{"formula": "Al2S2Te", "sg": "I41md", "xc": "r2SCAN meta-GGA", "formation energy per atom [eV per atom]": -1.04}
{"formula": "tetragonal Al₂Y₃Mg", "sg": "P4/mmm, no. 123", "xc": "r2SCAN+SOC", "formation energy per atom [eV per atom]": -0.37}
{"formula": "monoclinic GaAlAgS₃Br", "sg": "Cm, no. 8", "case": "periodic 1/1 multilayer", "xc": "r2SCAN meta-GGA", "formation energy per atom [eV per atom]": -0.93}
{"formula": "tetragonal Zn₂SrBaSi₂", "sg": "P4mm, no. 99", "xc": "r2SCAN+rVV10", "remark": "doubtful: it includes the strain energy of another functional's geometry", "formation energy per atom [eV per atom]": -0.42}
{"formula": "monoclinic Ag₂V", "sg": "C2/m, no. 12", "xc": "PET-OMAD-S (machine-learned potential)", "formation energy per atom [eV per atom]": 0.32}
{"formula": "monoclinic InAlK₂Sb₂", "sg": "Cm, no. 8", "case": "periodic 1/1 multilayer", "xc": "DFT-LDA", "remark": "doubtful: it includes the strain energy of another functional's geometry", "formation energy per atom [eV per atom]": -0.35}
{"formula": "orthorhombic AuCuMg₄Sr₂", "sg": "Amm2, no. 38", "case": "periodic 1/1 multilayer", "xc": "BEEF-vdW", "remark": "doubtful: it includes the strain energy of another functional's geometry", "formation energy per atom [eV per atom]": -0.29}
{"formula": "Hg2ZnCdS4", "sg": "Cm", "case": "1 + 1 superlattice", "xc": "PET-MAD-S 1.6 (machine-learned potential)", "formation energy per atom [eV per atom]": -0.56}
{"formula": "tetragonal Li₂RbTlTe₂", "sg": "P4mm, no. 99", "xc": "MACE-MPA-0 (machine-learned potential)", "formation energy per atom [eV per atom]": -0.88}
{"formula": "rhombohedral Al₂Zr₆BC", "sg": "R3̄m, no. 166", "case": "periodic 2/2 multilayer", "xc": "PET-OMat-S (machine-learned potential)", "formation energy per atom [eV per atom]": -0.47}
{"formula": "Na2SiO3", "sg": "Cmc21", "experimental value": "formation enthalpy = -1554.9 kJ/mol, or -2.6859 eV/atom (298 K)", "xc": "DFT (PBEsol)", "formation energy per atom [eV per atom]": -2.40}
{"formula": "tetragonal CoFeTa₄", "sg": "I422, no. 97", "xc": "HSE06 hybrid DFT", "remark": "doubtful: it includes the strain energy of another functional's geometry", "formation energy per atom [eV per atom]": 0.14}
{"formula": "tetragonal HgGeSb₂", "sg": "I4̄2d, no. 122", "xc": "r2SCAN meta-GGA", "formation energy per atom [eV per atom]": 0.07}
{"formula": "monoclinic InSeS", "sg": "C2/m, no. 12", "xc": "RPA@r2SCAN", "formation energy per atom [eV per atom]": -0.63}
{"formula": "orthorhombic Co₃Fe₃Pd₂Pt₂", "sg": "Pmm2, no. 25", "case": "periodic 1/1 multilayer", "xc": "MACE-MPA-0 (machine-learned potential)", "formation energy per atom [eV per atom]": -0.05}
{"formula": "tetragonal In₂Sc₆CN", "sg": "P4/mmm, no. 123", "case": "periodic 2/2 multilayer", "xc": "mBEEF", "remark": "doubtful: it includes the strain energy of another functional's geometry", "formation energy per atom [eV per atom]": -1.01}
{"formula": "HfPdNiZn", "sg": "F-43m", "xc": "MACE-MPA-0 (machine-learned potential)", "formation energy per atom [eV per atom]": -0.52}
{"formula": "orthorhombic Ta₂NaLiSe₆", "sg": "Amm2, no. 38", "xc": "DFT (PBEsol)", "formation energy per atom [eV per atom]": -0.61}
{"formula": "tetragonal AuCsS₂", "sg": "P4/mbm, no. 127", "xc": "r2SCAN+D4", "remark": "doubtful: it includes the strain energy of another functional's geometry", "formation energy per atom [eV per atom]": -0.74}
{"formula": "tetragonal CdBaSb₂", "sg": "P4/nmm, no. 129", "xc": "HSE06 hybrid DFT", "formation energy per atom [eV per atom]": -0.73}
{"formula": "tetragonal Na₂K₂PoTe", "sg": "P4/nmm, no. 129", "case": "periodic 2/2 multilayer", "xc": "PET-MAD-S 1.6 (machine-learned potential)", "formation energy per atom [eV per atom]": -1.16}
{"formula": "CdHgC2N4", "sg": "R-3m", "case": "1 + 1 superlattice", "xc": "DFT (PBEsol)", "formation energy per atom [eV per atom]": 0.28}
{"formula": "orthorhombic KO (potassium peroxide)", "sg": "Cmce, no. 64", "experimental value": "formation enthalpy = -494.1 kJ/mol for K2O2 (298.15 K)", "xc": "mBEEF", "formation energy per atom [eV per atom]": -1.27}
{"formula": "monoclinic NbSeS", "sg": "C2/m, no. 12", "xc": "rVV10", "formation energy per atom [eV per atom]": -0.96}
{"formula": "monoclinic Ca₆SeTeS₄", "sg": "C2, no. 5", "xc": "DFT (PBEsol)", "formation energy per atom [eV per atom]": -2.05}
{"formula": "MoSi2-type AlAu₂", "experimental value": "AlAu2 (γ): formation enthalpy = -104.7 kJ/mol", "xc": "optPBE-vdW", "formation energy per atom [eV per atom]": -0.31}
{"formula": "Ag2In", "sg": "Cmcm", "xc": "HSE06 hybrid DFT", "formation energy per atom [eV per atom]": -0.07}
{"formula": "orthorhombic HgGeBiSb", "sg": "I2₁2₁2₁, no. 24", "case": "periodic 1/1 multilayer", "xc": "DFT (PBEsol)", "formation energy per atom [eV per atom]": 0.15}
{"formula": "orthorhombic Cu₂Ca₂AsSb", "sg": "Pmma, no. 51", "xc": "DFT (PBEsol)", "formation energy per atom [eV per atom]": -0.74}
{"formula": "tetragonal GaCr₂", "sg": "I4/mmm, no. 139", "xc": "PET-OMat-S (machine-learned potential)", "formation energy per atom [eV per atom]": -0.03}
{"formula": "monoclinic KRbO₂", "sg": "C2/m, no. 12", "case": "periodic 2/2 multilayer", "xc": "DFT (PBEsol)", "formation energy per atom [eV per atom]": -1.11}
{"formula": "tetragonal Ga₂Al₂Co₂Mn", "sg": "P4mm, no. 99", "case": "periodic 1/1 multilayer", "xc": "PET-OMat-S (machine-learned potential)", "formation energy per atom [eV per atom]": -0.34}